Calculated properties

Formula	Symmetry	Method	Remark	Magnetic moment per atom [Bohr magnetons per atom]
LaPtSn	P-62m	DFT-r2SCAN	-	0.00
Ba7CaNb4V4O24	P1	DFT-HSE06	-	0.00
Fe3IrSi4	R3	DFT-r2SCAN	the magnetic order is undecided	0.00
ZrMn6Ge6	P6/mmm	DFT-r2SCAN	-	0.00
Bi8Se3	R-3m	rev-vdW-DF2	-	0.00
Cd2SSe	I-42d	HSE06+D3	-	0.00
Cd4HgTe5	R3m	r2SCAN+rVV10	-	0.00
AgIn2SbTe2	I-4m2	r2SCAN+rVV10	-	0.00
anti-CdI2-type CTa2	-	DFT (LDA)	-	0.00
Nb2Co21B6	Fm-3m	DFT-r2SCAN	-	0.86
CClDy2N3	Cmmm	r2SCAN+rVV10	4f moments left out	0.00
Ga7AlNb8O32	Cm	r2SCANh	-	0.00
BiSbTe2	P3m1	r2SCAN+rVV10	-	0.00
AgIrF6	R-3	DFT-r2SCAN	-	0.00
SrSi	Pnma	DFT-r2SCAN	-	0.00
S10Ta4Ti	C2/m	DFT-r2SCAN	-	0.00
Cu2PrSi	Cmcm	DFT-r2SCAN	4f moments left out	0.00
GeSb2Te4	R3m	HSE06+D3	-	0.00
C2Ca	I4/mmm	r2SCAN+rVV10	-	0.00
Ga2MgSe2Te2	C2	r2SCAN+rVV10	-	0.00
antiperovskite Ca3GeN	-	DFT-r2SCAN	the magnetic order is undecided	0.11
CaGa3O7Y	Cmm2	DFT-r2SCAN	-	0.00
Dy3GaO6	Cmc2_1	DFT-r2SCAN	4f moments left out	0.00
Ni2O5S	C2/m	DFT-HSE06	the magnetic order is undecided	0.00
α-Cr2O4Sr	-	DFT-HSE06	-	0.00
As3In5S3	Pmm2	r2SCAN+rVV10	-	0.00
η2-AlCu	C2/m	r2SCAN+rVV10	-	0.00
Li2P2Sr	I4/mmm	DFT-r2SCAN	-	0.00
NpO12Pu6	R-3	DFT-r2SCAN	-	1.63
CsH3Sr	Pm-3m	DFT-r2SCAN	-	0.00
GePtS	Pca2_1	DFT-r2SCAN	-	0.00
Se4TiZr	P2/m	optB86b-vdW	-	0.00